Calculated properties

the gas-phase reaction TiH(NMe2)3 → TiH(NMe2)2 + NMe2; a collision-limit estimate on ωB97M-V//PBE0-D3(BJ) (remark: not checked against measurements; unsure, as CCSD(T) disagrees); log10 of the upper limit to the high-pressure-limit rate constant (s⁻¹) at 200 °C -16.0; log10 of the upper limit to the high-pressure-limit rate constant (s⁻¹) at 300 °C -9.7; log10 of the upper limit to the high-pressure-limit rate constant (s⁻¹) at 400 °C -5.3
Cl/Si(001)-(2×1) surface, reaction BH3(g) + Cl* → BH2* + HCl(g) (exchange with a surface group; the two bonds swap partners) at a surface Si atom, simulation box cross-sectional area: 2.36 nm2; transition-state theory on HSE06-D3(BJ)//r2SCAN+rVV10 with a ωB97M-V cluster correction (remark: not checked against measurements); log_10 r for barrier crossing from the gas phase (r in s⁻¹ per unoccupied site, p = 1 Torr, T = 400 °C) -11.5; log_10 r for barrier crossing from the gas phase (r in s⁻¹ per unoccupied site, p = 1 Torr, T = 600 °C) -8.2; log_10 r for barrier crossing from the gas phase (r in s⁻¹ per unoccupied site, p = 1 Torr, T = 800 °C) -6.0; log_10 r for barrier crossing from the gas phase (r in s⁻¹ per unoccupied site, p = 1 Torr, T = 1000 °C) -4.5